When hexagonal NbTaC2 (space group P-6m2) is calculated with SevenNet-0 (machine-learned potential), the min. optical phonon freq. at Γ (imag. as negative) is 98.19 1/cm. We ran revPBE+D3(BJ) on a neutral V_H center in tetragonal KRb3H2F2 (space group I4/mmm) (32-atom cell) and found that its net spin magnetic moment per cell is 1 μB and its maximum local spin moment is 0.136 μB. We ran r2SCAN on Al substituting for Sn in SnGe2SiO8 (space group C2/m) (1 in 4) (remark: doubtful) and found that its substitution energy is -2.50 eV. We ran LDA on the (100) surface of SrAg2AlSb (space group I4mm) (6.7 Å film) and found that its mean distance to the closest neighbouring atom is 2.702 Å, its height difference between the highest and lowest nuclei in the film is 5.094 Å and its separation of the closest pair of atoms is 2.470 Å. When rhombohedral BiLiO3 (space group R-3c) is calculated with MACE-MPA-0+D3(BJ) (machine-learned potential), the atomic volume is 12.2 A^3/atom. When a slab cut parallel to the (10-11) plane of TiO (about 7 Å thick, with N for the outermost O) is calculated with r2SCAN, the work function φ is 3.69 eV. When monoclinic Pt3NiSi4 (space group Pm) is calculated with PBEsol, the N(E) within ~0.4 eV of E_F is 0.270 states/eV per atom. When a neutral V_Zn center (site 1 of 3) in monoclinic Zn3HgMgS5 (space group Cm) (30-atom cell) is calculated with PBE, the mean radial shift ⟨Δr⟩ of the defect's first neighbours (negative if inward) is 0.011 Å and the maximum host-atom displacement is 0.235 Å. We ran r2SCAN on a (100)-oriented monoclinic Mo5W surface (space group C2/m) (15.4 Å film) and found that its surface energy γ is 3.14 J/m². We ran PBE on a (010)-oriented orthorhombic SnTiPb2O6 surface (space group Amm2) (12.0 Å film) and found that its E_vac − E_CBM is 3.25 eV. When trigonal MoWSTe3 (space group P3m1) is calculated with LDA, the computed largest E_g near the Fermi energy is 0.381 eV and the computed gap between the highest occupied and lowest unoccupied levels is 0.381 eV. When the (101) surface of Pt2Si (space group I4/mmm) (9.8 Å film) is calculated with PBE, the surface energy γ is 1.32 J/m². We ran r2SCAN on the (10-10) surface of BaMg2 (space group P63/mmc) (16.8 Å film) and found that its work function φ is 2.40 eV. When a Cd_Ag center (site 2 of 4) in monoclinic AlAgTe2 (space group Pm) (1 in 8) is calculated with PET-OMat-S (machine-learned potential), the substitution energy is -0.39 eV. When a neutral S vacancy (site 2 of 3) in WNbS3Te (space group P3m1) (24-atom cell, from the pure elements) is calculated with r2SCAN+rVV10, the formation energy E_f is 4.07 eV. When monoclinic ZrHf5N6 (space group C2/m) is calculated with WC (remark: doubtful: it includes the strain energy of another functional's geometry), the heat of formation is -1.89 eV/atom. We ran PBEsol on a (100)-oriented MnP-type PdSi surface (11.1 Å film) and found that its surface energy γ is 1.82 J/m². We ran PBEsol on a neutral N vacancy in Ga2NP (space group P3m1) (36-atom cell) and found that its mean radial shift ⟨Δr⟩ of the defect's first neighbours (negative if inward) is -0.087 Å and its maximum host-atom displacement is 0.831 Å. When a B_Si center in alpha-cristobalite SiO2 (space group P41212) (1 in 8) is calculated with PBE, the computed largest E_g near the Fermi energy is 5.380 eV and the computed gap between the highest occupied and lowest unoccupied levels is 0.172 eV. When undoped SiO2 (quartz, P3121) is measured, the band gap is 9.0 eV (approximate). We ran PBE on Y3Sc2InN6 (space group Cm) and found that its electron effective mass m* is 0.26 m_e. We ran PBEsol on YSc (space group P-6m2) and found that its unit-cell parameter a is 3.445 Å, its c-axis length is 5.327 Å, its D_calc is 4.059 g/cm3, its mean distance to the closest neighbouring atom is 3.324 Å and its separation of the closest pair of atoms is 3.324 Å. We ran PBEsol on a Sn_Si center (site 2 of 2) in orthorhombic Ti3TaSi4 (space group Pmmm) (12.5% Sn) and found that its N(E) within ~0.4 eV of E_F is 0.605 states/eV per atom. When monoclinic In3Sc6Y6SiN14 (space group Cm) is calculated with r2SCAN, the maximum local spin moment is 0.251 μB. We ran PBEsol on α-B6O and found that its heat of formation is -0.73 eV/atom. We ran PBE+D3 on a neutral N_B center in w-BN (space group P63mc) (36-atom cell) and found that its computed largest E_g near the Fermi energy is 2.070 eV and its computed gap between the highest occupied and lowest unoccupied levels is 1.515 eV. In the lab, undoped BN (h-BN, P63/mmc) shows a band gap of 5.97 eV (approximate). When a neutral V_Co center in rhombohedral NiCoSi4 (space group R-3m) (24-atom cell) is calculated with PBEsol, the mean radial shift ⟨Δr⟩ of the defect's first neighbours (negative if inward) is -0.045 Å and the maximum host-atom displacement is 0.122 Å. We ran PET-OMat-S (machine-learned potential) on a neutral V_Si center (site 1 of 12) in monoclinic GeSi6 (space group Cm) (42-atom cell, Si-rich) and found that its formation energy E_f is 2.69 eV. When a neutral V_Ge center in alpha-quartz GeO2 (space group P3221) (27-atom cell) is calculated with rSCAN, the net spin magnetic moment per cell is 3.993 μB and the maximum local spin moment is 0.873 μB. When the (100) surface of RuPdGe2 (space group P21) (9.8 Å film) is calculated with PBE, the ionization potential (IP) is 4.42 eV. We ran PBE+D3 on a (001)-oriented orthorhombic BaCO3 surface (space group Pnma) (8.9 Å film) and found that its computed energy gap is 3.59 eV. We ran PBE on a (100)-oriented orthorhombic PdPtSi2 surface (space group Pmn21) (5.3 Å film) (remark: doubtful: it includes the strain energy of another functional's geometry) and found that its surface energy γ is 1.38 J/m². We ran PBEsol on a (11-20)-oriented CuPt-ordered Ga2PAs surface (3.9 Å film) and found that its surface energy γ is 0.61 J/m².